Computed values

Co_5 cluster supported on a MoSe$_2$ monolayer; r2SCAN+rVV10 (remark: this method missed its lab check; reactions weren't searched for, so a lower one may exist); energy of the surface-bond-breaking configuration relative to the lowest-energy intact configuration: -1.87 eV
S-adsorbed NiAl(110) (θ = 8.7 S/nm², initially adsorbate-free surface), reaction 1/2 S2(g) → S(surface), 0.92 nm² slab cell; RPBE//r2SCAN+rVV10 (remark: r2SCAN+rVV10 missed its lab check; a rebuilt layer, which a real surface needn't reach); cumulative average reaction energy up to this coverage, starting from zero: -1.62 eV; average ΔE of reaction over the coverage range from 4.3 per nm² to the present coverage: -1.28 eV